First-principles data

When FeRu3Ga2 [Amm2] is calculated with PET-OMat-S (machine-learned potential), the mixing energy relative to Fe$_{2}$Ga and Ru$_{2}$Ga in the Cmcm structure is -7.713 meV/atom.